DFT results

| compound | case | theory | remark | difference of the Hf 4f binding energy from that of gaseous HfF4 (the solid's counted from the Fermi level, and the gas's from the vacuum level) [eV] |
|---|---|---|---|---|
| TiN(001)/a-HfO<sub>2</sub>/TiN(001) stack with 5.2 extra O atoms per nm² | Hf atom (bonded to 6 O at 1.96 to 2.20 Å and 1 N at 2.57 Å; 2.1 Å from the defect's centre; 2.5 Å into the amorphous HfO2 from the electrode's outer plane) at an O vacancy (2.1 Å into the amorphous HfO2 from the electrode's outer plane) in a stack | r2SCAN ΔSCF | atoms' shifts narrowly missed their lab check; one small model of the interface; the stack has a lower, rebuilt form; includes a wider rearrangement of the stack; atoms move off their sites; the oxide's binding energies are probably too high | -8.90 |